## reaction Mo(CH2CHCH2)Cp(CO)2* → Mo(cyclo[CCHCHCHCH])(CH2CHCH2)(CO)2* + H* on Mo(110) precovered with 1.7 CH2CHCH2 per nm², 1.75 nm² of surface per periodic cell
harmonic transition-state theory on r2SCAN+rVV10//rev-vdW-DF2 results
remark: the same calculation in rev-vdW-DF2 missed its lab check on clean surfaces' barriers; an adsorbed state may be short-lived; may be too fast, as any rise to the separated fragments isn't counted
log10(k1/s⁻¹), forward step, T = 200 °C: 1.5
log10(k1/s⁻¹), forward step, T = 300 °C: 3.4
log10(k1/s⁻¹), forward step, T = 400 °C: 4.8